DFT results

| Formula | Case | Functional | Remark | log10 of the forward rate constant in s⁻¹ at 250 °C |
|---|---|---|---|---|
| clean (110) facet of W | reaction PC8H19O3* → C8H18 + PHO3* at a full inhibitor layer of octylphosphonic acid (bound by OctPO3H2 → PC8H18O3* + ½ H2; 5.4 per nm²), simulation cell cross-section 1.48 nm² | transition-state theory on optB88-vdW//r²SCAN+rVV10 | r2SCAN+rVV10 missed its lab check on layers' densities and losses; with estimated vibrations | -4.9 |